Calculated properties

PET-OMat-S (machine-learned potential) run on Rb2AgCoCl6 (10-10) in P-3m1, No. 164, 17.8 Å slab finished: surface energy σ = 0.08 J/m^2
r2SCAN run on Fe7Co2 (0001) in P-3m1, No. 164, 7.3 Å slab finished: surface energy σ = 3.11 J/m^2
r2SCAN run on Ag3Cu2 in P4/nmm, (101) surface, 5.6 Å film finished: surface energy σ = 1.20 J/m^2
SevenNet-0 (machine-learned potential) run on NbMoAl6 (010) in C2/m, No. 12, 3.9 Å slab finished: surface energy σ = 1.66 J/m^2
r2SCAN+SOC run on CaLa4Zn5 (110) in P4/mmm, No. 123, 5.2 Å slab (remark: doubtful: it includes the strain energy of another functional's geometry) finished: surface energy σ = 0.86 J/m^2
LDA run on Si2CGe (010) in C2/m, No. 12, 3.5 Å slab (remark: doubtful: it includes the strain energy of another functional's geometry) finished: surface energy σ = 0.84 J/m^2
LDA run on MoCoP (100) in Pnma, No. 62, 5.7 Å slab (remark: doubtful: it includes the strain energy of another functional's geometry) finished: surface energy σ = 3.43 J/m^2
r2SCAN run on Fe2Pt5Ni3 (110) in P4/mmm, No. 123, 7.6 Å slab finished: surface energy σ = 2.25 J/m^2
r2SCAN run on Co4Ni (010) in Immm, No. 71, 7.0 Å slab (remark: doubtful: it includes the strain energy of another functional's geometry) finished: surface energy σ = 2.50 J/m^2
MACE-MPA-0 (machine-learned potential) run on NbCuAl (100) in I4mm, No. 107, 4.3 Å slab finished: surface energy σ = 1.92 J/m^2
r2SCAN run on VNiGe (010) in P21/m, No. 11, 8.1 Å slab finished: surface energy σ = 2.11 J/m^2
MS0 run on Fr4TlBr5 (110) in I4, No. 79, 16.0 Å slab (remark: doubtful: it includes the strain energy of another functional's geometry) finished: surface energy σ = 0.14 J/m^2
EAM (force field) run on FePd3 (11-20) in R-3m, No. 166, 8.2 Å slab finished: surface energy σ = 1.79 J/m^2
MACE-MPA-0 (machine-learned potential) run on ScZrIn in I4mm, (100) surface, 6.6 Å film finished: surface energy σ = 1.31 J/m^2
PBEsol run on TaRh (100) in Pmma, No. 51, 13.6 Å slab finished: surface energy σ = 2.50 J/m^2
r2SCAN run on NiCu2Al2 (010) in Cm, No. 8, 5.3 Å slab finished: surface energy σ = 1.88 J/m^2